First-principles data

Crystal & Symmetry & System & Functional & Remark & Result & experiment \\
\hline
scheelite-type zirconium silicate & - & - & Boltzmann equation in r²SCAN & - & proportion of κL due to wave-like phonon tunnelling at 300 K (Boltzmann equation, r2SCAN) 2.03 %; max/min LTC anisotropy at 300 K (DFT-r2SCAN + BTE) 1.50; lattice thermal conductivity along the least conductive direction at 300 K (BTE, r2SCAN) 12.13 W/(m K); average phonon linewidth-to-frequency ratio at 300 K from the Boltzmann transport equation with r2SCAN 0.84 %; isotropic average of the lattice thermal conductivity at 300 K at the r2SCAN level 16.2 W/(m K) & ZrSiO4 (zircon, I41/amd): thermal conductivity 0.05 W/(cm K) (ceramic) \\
orthorhombic Nb5W & Cmmm & - & the bands' velocities (r²SCAN, with PBEsol's spin-orbit correction) & - & unscreened plasma frequency (r2SCAN, spin-orbit corrected where applicable) 7.41 eV & - \\
orthorhombic ordered Mg0.8Cd0.2Se & Cmc2_1 & temperature: 900, bands: hse06, carriers: electrons, doping: 19 & strained cells' stresses (r²SCAN) & - & P-wave modulus M as provided to AMSET 72 GPa & - \\
hexagonal ScCu3Ga2 & P6_3/mmc & - & r2SCAN & - & ρph(300 K) along the best-conducting direction (r2SCAN, SOC-corrected where applicable) 11.76 uOhm cm & - \\
monoclinic BaRhPb & C2/m & - & r²SCAN+rVV10 & - & density 8.71 g/cc; E_compound − E_competing phases -8 meV/atom; cohesive energy (E_coh) 4.25 eV per atom; total density of states (TDOS) at EF 0.50 per eV per atom & - \\
tetragonal Cs3Mo2N5 & I4_1 & - & Boltzmann equation in r²SCAN & - & mean fractional phonon linewidth ⟨Γ/ω⟩ at T = 300 K from r²SCAN 12.0 % & - \\
Ruddlesden–Popper Sr4V3O10 & - & u: 5.8, double counting: fixed, bands: r2scan, kelvin: 600 & r²SCAN+DMFT at 600 K with U = 5.8 eV and a fixed double counting, paramagnetic, with an assumed rate for phonons & with mostly assumed scattering & paramagnetic-state electrical resistivity at 600 K from dynamical mean-field theory 125 uOhm cm & - \\
orthorhombic Sr2BiO4 & Pbam & - & r2SCAN & - & transparency bandwidth above the lowest plasmon energy 1.16 eV; width of the photon-energy interval showing hyperbolic behaviour 0.47 eV; chroma C* 6; CIELAB L* 48; a* (+ red, − green) -5; b* -2 & - \\